Computed values

Calculations on TaVS₅ (space group P2/m) with SCAN yield a near-Fermi-level density of states (DOS, window half-width ≈ 0.4 eV) of 0.427 states/eV per atom.